{"compound": "TiRuCoAl", "space_group": "No. 47", "method": "DFT-r2SCAN", "density of states within about 0.2 eV of the Fermi level [states/eV per atom]": 0.124, "shear modulus (Hill average) [GPa]": 128.8, "Young's modulus (Hill average) [GPa]": 322.0, "Poisson's ratio (Hill average)": 0.250, "longitudinal speed of sound in a polycrystal [km/s]": 7.170, "transverse speed of sound in a polycrystal [km/s]": 4.141}
{"compound": "FeSi-type CrSi", "system": "-4.5% axial strain in the [110] direction", "method": "BEEF-vdW", "density of states within about 0.2 eV of the Fermi level [states/eV per atom]": 1.089, "energy relative to the unstrained cell [meV/atom]": 26.70, "uniaxial stress, positive in tension [GPa]": -15.54}